Calculated properties

r2SCAN+rVV10 gives SnCr₂Te₄ in Fd3̄m a Te 5s-band center vs. E_F (occupied states) of -11.84 eV, an electron occupation of the 5p subshell per tellurium atom of 4.4 and a Te 5p-band center vs. E_F (occupied states) of -3.39 eV. r2SCAN+rVV10 predicts that Pb₂Cs₃Cl₉ in P3̄m1 has a Cl 3p-band center vs. E_F (occupied states) of -2.54 eV.